DFT results

Y4ZnGa3 (space group Pmm2), neutral Ga vacancy (site 1 of 3), 32-atom cell, from the pure elements by PET-OMAD-S (machine-learned potential) -> defect formation energy 2.14 eV
tetragonal AlZrTaO$_6$ (space group P4$_2$nm), neutral native oxygen interstitial, 36-atom cell, from the pure elements by DFT-LDA (remark: doubtful: it includes the strain energy of another functional's geometry) -> defect formation energy 0.61 eV
monoclinic ZrFe$_{10}$Si$_2$ (space group C2/m), neutral vacancy on the silicon sublattice, 26-atom cell, from the pure elements by GGA-PBEsol (remark: doubtful: it relaxed to a cell whose proportions differ from the given one's by over 8%) -> defect formation energy 3.58 eV
C15b-type YbCu$_4$In, neutral indium-on-ytterbium antisite defect, 24-atom cell, from the pure elements by GGA-PBEsol -> defect formation energy 1.40 eV
orthorhombic MnCo$_3$B$_2$ (space group Fmm2), neutral cobalt-on-boron antisite defect, 36-atom cell, from the pure elements by MACE-MPA-0 (machine-learned potential) -> defect formation energy 2.53 eV
monoclinic Zr$_3$Ti$_4$NiSi$_8$ (space group Pm), neutral native nickel interstitial, 32-atom cell, from the pure elements by HSE (remark: doubtful: it includes the strain energy of another functional's geometry) -> defect formation energy -0.60 eV
trigonal InAlPSb (space group P3m1), neutral aluminum-on-antimony antisite defect, 36-atom cell, from the pure elements by LAK (remark: doubtful: it includes the strain energy of another functional's geometry) -> defect formation energy 0.95 eV
Zr2Ni3Sn2 (space group R3m), neutral Zr vacancy (11-fold site), 28-atom cell, from the pure elements by r²SCAN -> defect formation energy 2.80 eV
Hf3TiN4 (space group C2/m), neutral Hf vacancy (site 3 of 4), 48-atom cell, from the pure elements by PET-OMat-S (machine-learned potential) -> defect formation energy 2.49 eV
monoclinic Hg$_3$Zn$_2$Se$_5$ (space group Cm), neutral vacancy on the zinc sublattice (site 2 of 2), 30-atom cell, from the pure elements by HSE (remark: doubtful: it includes the strain energy of another functional's geometry) -> defect formation energy 3.93 eV
trigonal Au$_3$Ag$_7$Sn (space group P3m1), neutral native tin interstitial, 33-atom cell, from the pure elements by optB88-vdW (remark: doubtful: it includes the strain energy of another functional's geometry) -> defect formation energy -0.52 eV
monoclinic FeAl$_5$ (space group P2$_1$/m), neutral vacancy on the aluminum sublattice (site 3 of 4), 36-atom cell, Fe-rich by GGA-PBEsol -> defect formation energy 1.21 eV
Ti3CAsN (space group P-3m1), neutral N-on-As antisite, 48-atom cell, from the pure elements by BEEF-vdW (remark: doubtful: it includes the strain energy of another functional's geometry) -> defect formation energy 0.43 eV
monoclinic YCo$_2$Zn$_{10}$ (space group C2/m), neutral zinc-on-cobalt antisite defect, 26-atom cell, from the pure elements by r2SCAN+rVV10 -> defect formation energy -0.02 eV
orthorhombic TaMoIr$_2$Co$_4$ (space group Amm2), neutral iridium-on-molybdenum antisite defect, 32-atom cell, from the pure elements by r²SCAN -> defect formation energy 0.63 eV
monoclinic Ga$_3$AlB$_4$N$_8$ (space group Cm), neutral vacancy on the gallium sublattice (site 1 of 2), 32-atom cell, from the pure elements by r2SCAN-L (remark: doubtful: it includes the strain energy of another functional's geometry) -> defect formation energy 5.14 eV
TiNbMoCo (space group F-43m), neutral Co vacancy, 32-atom cell, from the pure elements by GGA-PBEsol -> defect formation energy 2.72 eV
orthorhombic Pt$_{13}$Ag$_3$ (space group Amm2), neutral platinum-on-silver antisite defect (next to 2 Ag and 10 Pt), 32-atom cell, Pt-rich by HSE (remark: doubtful: it includes the strain energy of another functional's geometry) -> defect formation energy 0.20 eV
rhombohedral Au$_4$AgZn$_2$Al (space group R$\bar{3}$m), neutral gold-on-zinc antisite defect, 32-atom cell, from the pure elements by PET-OMat-S (machine-learned potential) -> defect formation energy 0.37 eV
monoclinic In$_2$PAs (space group Cm), neutral arsenic-on-phosphorus antisite defect (site 1 of 2), 32-atom cell, from the pure elements by BLYP (remark: doubtful: it includes the strain energy of another functional's geometry) -> defect formation energy 0.17 eV
cubic Sr$_2$TiTaO$_6$ (space group Fm$\bar{3}$m), neutral vacancy on the strontium sublattice, 30-atom cell, from the pure elements by GGA-PBEsol -> defect formation energy 3.04 eV
orthorhombic Zn$_6$S$_3$Se$_2$Te (space group C222), neutral vacancy on the sulfur sublattice (site 1 of 2), 24-atom cell, from the pure elements by GGA-PBEsol -> defect formation energy 3.63 eV
trigonal Hf$_2$Sn$_3$S$_4$Se$_6$ (space group P3m1), neutral native tin interstitial, 45-atom cell, from the pure elements by DFT-LDA (remark: doubtful: it includes the strain energy of another functional's geometry) -> defect formation energy 0.04 eV
rhombohedral Mg$_2$ScAu$_4$Al (space group R$\bar{3}$m), neutral gold-on-aluminum antisite defect, 32-atom cell, from the pure elements by GGA-PBEsol -> defect formation energy 0.47 eV